Computed values

monoclinic FeSi (space group P2₁/c), +1.6% uniaxial strain parallel to [100]; PBEsol; magnetic moment: 0.37 μB per atom [experimental value: unstrained FeSi (phase not stated): saturation moment per atom = 0.1 μB (5 K, disordered alloy, per Fe atom, magnetisation measurements)]
monoclinic C₄H₇BrINTe₂ (space group Cc); HSE06; first-shell ⟨d⟩ at the Te site: 2.113 Å
moganite (SiO₂), -0.8% (010) biaxial strain; BKS (force field) (remark: doubtful); strain energy E_s: 0.954 meV per atom; average in-plane stress (tensile positive): -1.582 GPa
orthorhombic B₄AlP₃As₂ (space group Imm2); PET-OMAD-S (machine-learned potential); compression modulus: 128 GPa
orthorhombic In₂GaP₂As (space group Immm); PET-OMat-S (machine-learned potential) (remark: without LO-TO splitting); top zone-centre optical mode: 227 cm⁻¹
tetragonal La₂MnCo₃P₄ (space group P-4m2), in the La₂MnIr₃P₄ lattice; HSE06; density of states N(E) averaged over approximately E_F ± 0.2 eV: 0.327 states/eV per atom; spin polarisation in the vicinity of the Fermi level: -33.79 %; largest atomic spin magnetic moment: 4.220 μB
tetragonal Ca₂PdGa₃Al₄ (space group P-4m2); WC; formation enthalpy: -0.45 eV/atom
monoclinic PtMoO₄ (space group P2/c); PBEsol; volume per atom: 10.9 Å³/atom
L12 Cu₃Au; HSE06 (remark: doubtful); mean Fermi velocity ⟨v_F⟩: 11.62 10⁵ m/s
C2H6Zn (space group P21/c); r2SCAN+D4; theoretical minimum direct band gap: 4.920 eV
orthorhombic CoPt₃Ni₃ (space group Imm2); PET-OMat-S (machine-learned potential) (remark: without LO-TO splitting); top zone-centre optical mode: 249 cm⁻¹
tetragonal Cs₃RbS₂ (space group P-4m2); PBEsol; theoretical band gap: 1.93 eV